Simulation summary

Crystal; Symmetry; Case; Functional; Strain energy E_s [meV/atom]; Tension-positive uniaxial stress [GPa]
ordered Cd0.6Hg0.4S; R3m, #160; uniaxially strained by -3% along [0001], zero transverse strain; Stillinger-Weber (force field); 8.403; -3.643
ordered AlP0.75Sb0.25; Amm2, #38; ε_[100] = -1.2%, uniaxial; GFN1-xTB (tight binding); 0.974; -1.188